Calculated properties

formula, symmetry, theory, remark, energy of mixing from BaPbO3 and SrPbO3 in the I4/mcm structure [meV/atom]
ordered Ba0.5Sr0.5PbO3, "I-42m, #121", SCAN, doubtful: it includes the strain energy of another functional's geometry, 1.974